First-principles data

Sn2TiZrSe8 (space group P3m1), bismuth on the tin site (site 2 of 2), 1 in 6 by PET-OMat-S+D3(BJ) (machine-learned potential) → substitution energy 0.96 eV
Ga6InP2As5 (space group Imm2), germanium on the gallium site (site 5 of 6), 1 in 12 by HSE06 hybrid DFT (remark: doubtful: it includes the strain energy of another functional's geometry) → substitution energy 1.79 eV
SnGaAg4Au4 (space group C2) by DFT (PBEsol) → formation enthalpy -0.09 eV/atom
Ir3B2 (space group Fdd2) by r2SCAN+SOC → average DOS within approximately ±0.2 eV of the Fermi level 0.535 states/eV per atom
BGe5N8 (space group P1), far pair by DFT (PBEsol) (remark: doubtful: the reference from which the result counts may be unsound) → E_int of the pair (< 0 for attraction) -0.203 eV
WMo2VSe8 (space group P3m1), Ta substituting for Mo (site 2 of 2), 1 in 6 by rVV10 → average DOS within approximately ±0.4 eV of the Fermi level 0.273 states/eV per atom, spin polarisation near the Fermi level -14.02 %, net magnetic moment of the simulation cell (spin only) 2.848 μB, largest single-site spin moment (m_max) 0.943 μB
Ca2AlF8 (space group C2/m), (100) surface, 4.4 Å film by WC → electron work function 6.71 eV
NiFeMn2 (space group I-4m2) by SevenNet-l3i5 (machine-learned potential) (remark: doubtful: it relaxed to a cell whose proportions differ from the given one's by over 8%; without LO-TO splitting) → maximum zone-center phonon frequency (no LO-TO splitting) 279 cm^-1
Ag3AuLa3(100) surface (space group Imm2), 7.4 Å film by DFT (PBEsol) → surface energy per unit area 0.96 J/m2
HfYSb (space group P4/nmm) by DFT (PBEsol) (remark: without LO-TO splitting) → maximum zone-center phonon frequency (no LO-TO splitting) 183 cm^-1
CrV5 (space group P6_3/mmc), neutral vanadium monovacancy (12-fold site), 36-atom cell by r2SCAN meta-GGA → average DOS within approximately ±0.4 eV of the Fermi level 0.794 states/eV per atom
Ga2CuAsTe2 (space group F222) by PET-OMAD-S+D3(BJ) (machine-learned potential) → mean atomic volume 24.6 Å³ per atom
CoFe6 (space group R-3) by r2SCAN meta-GGA (remark: doubtful: it includes the strain energy of another functional's geometry) → formation enthalpy -0.04 eV/atom
Sn2Pb2SeTe3 (space group C2/m), chlorine on the tellurium site (next to 4 Pb and 2 Sn), 8.33% Cl by r2SCAN meta-GGA → a-axis length 14.94 Å, unit-cell edge length b 4.480 Å, lattice constant c 7.817 Å, doped-site bond distance d_avg, averaged over the 6 nearest neighbours 3.252 Å, volume change per atom -0.043 %
Ca2WO5 (space group C2), (001) surface, 16.1 Å film by HSE06 hybrid DFT → calculated electronic band gap 5.07 eV
ordered AlAs0.75Sb0.25 (space group Cm), sulfur on the arsenic site (site 3 of 4), 1 in 12 by r2SCAN+SOC (remark: doubtful: it includes the strain energy of another functional's geometry) → substitution energy 0.49 eV